Computed values

r2SCAN run on NaKTeBr₆ (No. 149), +1% uniaxial strain along [11-20] finished: wavenumber of the lowest-lying optical phonon at the Brillouin zone centre (negative if imaginary) = 10.27 cm^-1, ε∞ (isotropic average) = 3.344, direction-averaged n(0) = 1.829
GFN1-xTB (tight binding) run on Ti6O (P-31m), +2% biaxial strain in the (11-20) plane, other dimensions held finished: wavenumber of the lowest-lying optical phonon at the Brillouin zone centre (negative if imaginary) = 150.1 cm^-1
r2SCAN+D3(BJ) run on ZrSSe (No. 11), -1.5% biaxial strain in the (100) plane finished: wavenumber of the lowest-lying optical phonon at the Brillouin zone centre (negative if imaginary) = 70.66 cm^-1
SevenNet-0 (machine-learned potential) run on Ba₄As (No. 221) finished: wavenumber of the lowest-lying optical phonon at the Brillouin zone centre (negative if imaginary) = 31.42 cm^-1
r2SCAN run on L12 Rh₃Nb, -3% biaxial strain in the (111) plane finished: wavenumber of the lowest-lying optical phonon at the Brillouin zone centre (negative if imaginary) = 138.3 cm^-1
SOGGA run on Hg2GeSiAs4 (I-4), +2% uniaxial strain along [001] finished: wavenumber of the lowest-lying optical phonon at the Brillouin zone centre (negative if imaginary) = 23.84 cm^-1
PBEsol run on Ni₂Cr (No. 63), on the lattice of WNi2 finished: wavenumber of the lowest-lying optical phonon at the Brillouin zone centre (negative if imaginary) = 107.7 cm^-1
PET-MAD-S 1.6 (machine-learned potential) run on TiTaC (No. 59) finished: wavenumber of the lowest-lying optical phonon at the Brillouin zone centre (negative if imaginary) = 103.3 cm^-1
LDA run on SnZnPAs (No. 160) finished: wavenumber of the lowest-lying optical phonon at the Brillouin zone centre (negative if imaginary) = 55.50 cm^-1
PET-OMat-S (machine-learned potential) run on Sn₄Se₃Te (No. 166) finished: wavenumber of the lowest-lying optical phonon at the Brillouin zone centre (negative if imaginary) = -35.37 cm^-1
PBEsol run on WSi (No. 129), -1% uniaxial strain along [100] finished: wavenumber of the lowest-lying optical phonon at the Brillouin zone centre (negative if imaginary) = 171.7 cm^-1
PBEsol run on Lu5C (R-3m) finished: wavenumber of the lowest-lying optical phonon at the Brillouin zone centre (negative if imaginary) = 23.58 cm^-1
r2SCAN run on Zn5Se2Te3 (I-4m2) finished: wavenumber of the lowest-lying optical phonon at the Brillouin zone centre (negative if imaginary) = 45.39 cm^-1, ε∞ (isotropic average) = 7.362, direction-averaged n(0) = 2.713
EAM (force field) run on Al₃AgZr₂ (No. 166) finished: wavenumber of the lowest-lying optical phonon at the Brillouin zone centre (negative if imaginary) = 82.18 cm^-1
r2SCAN run on Sn₂Pb₂S₃Se (No. 166), -3% uniaxial strain along [0001] finished: wavenumber of the lowest-lying optical phonon at the Brillouin zone centre (negative if imaginary) = -55.38 cm^-1
MACE-MPA-0 (machine-learned potential) run on LuLaS₃ (No. 62) finished: wavenumber of the lowest-lying optical phonon at the Brillouin zone centre (negative if imaginary) = 28.09 cm^-1
HSE06 run on Ag₃YMg₂ (No. 123) finished: wavenumber of the lowest-lying optical phonon at the Brillouin zone centre (negative if imaginary) = 68.85 cm^-1
PBEsol run on Rb2LiIrBr6 (P-3m1), +2.4% biaxial strain in the (11-20) plane finished: wavenumber of the lowest-lying optical phonon at the Brillouin zone centre (negative if imaginary) = 18.17 cm^-1, ε∞ (isotropic average) = 3.468, direction-averaged n(0) = 1.862
PBEsol run on V8Rh (I4/mmm), -1.2% uniaxial strain along [001] finished: wavenumber of the lowest-lying optical phonon at the Brillouin zone centre (negative if imaginary) = 149.7 cm^-1
MACE-MPA-0 (machine-learned potential) run on AlAgZr (No. 187), +1.5% uniaxial strain along [0001], other dimensions held finished: wavenumber of the lowest-lying optical phonon at the Brillouin zone centre (negative if imaginary) = 91.24 cm^-1
r2SCAN run on Al₅In₂As₆Sb (No. 160), -1.5% biaxial strain in the (0001) plane finished: wavenumber of the lowest-lying optical phonon at the Brillouin zone centre (negative if imaginary) = 27.78 cm^-1
HSE06 run on Sc₂SeS (No. 166) finished: wavenumber of the lowest-lying optical phonon at the Brillouin zone centre (negative if imaginary) = 162.8 cm^-1
LDA run on MoIr (P4/mmm) finished: wavenumber of the lowest-lying optical phonon at the Brillouin zone centre (negative if imaginary) = 144.1 cm^-1
PBEsol run on IrCu (R-3m) finished: wavenumber of the lowest-lying optical phonon at the Brillouin zone centre (negative if imaginary) = 133.5 cm^-1